B-Ta2O5 (C2/c), N on O's site, on the 8f site with 2 Ta neighbours at a mean 1.92 Å | HSE06 (remark: this charge state isn't settled) | minimum N–O interatomic distance in charge state +4: 1.29 Å | nitrogen displacement from the lattice site in the +4 charge state: 1.93 Å
rhombohedral lanthanum aluminium oxide (#167), N(i) | HSE06 | minimum N–O interatomic distance in charge state +3: 1.38 Å | minimum N–O interatomic distance in charge state +2: 1.33 Å | minimum N–O interatomic distance in charge state 0: 1.31 Å | minimum N–O interatomic distance in charge state -1: 1.41 Å